Computed values

According to r²SCAN, a defect complex of an O vacancy and 2 N substituted for 2 adjoining O in the vicinity of the a-SiO2–a-InGaZnO4 interface (structural model 2) (2.3 Å deep in a-InGaZnO4, measured from interface 1) (remark: one site in one model; one charge is only metastable; the glass itself may hold the carrier; involves a charge at which two N have bonded as N2 or its anion; the defect moves or rebonds away from this site; a nearby site is lower; a lower state of another sort isn't counted; includes a wider rearrangement of the stack; an unsure charge correction; its depth differs with its charge; the same calculation in HSE06 missed its lab check) has a transition level above valence band of amorphous InGaZnO4 (+5/+4) of 2.40 eV.
According to HSE, carbon substituting for oxygen near the interface of amorphous HfO2 on amorphous InGaZnO4 (1.0 Å deep in a-InGaZnO4, measured from interface 2) (remark: one site in one model; a metastable level; the glass itself may hold the carrier; includes a wider rearrangement of the stack; this method missed its lab check) has a transition level above valence band of amorphous InGaZnO4 (+5/+4) of 2.17 eV.
According to r²SCAN, V_O with added N near the a-Al2O3/a-InGaZnO4 interface (2.0 Å deep in a-Al2O3, measured from interface 1) (remark: one site in one model; one charge is only metastable; the defect moves or rebonds away from this site; includes a wider rearrangement of the stack; an unsure charge correction; the same calculation in HSE06 missed its lab check) has a transition level above valence band of amorphous InGaZnO4 (+4/+3) of 1.63 eV.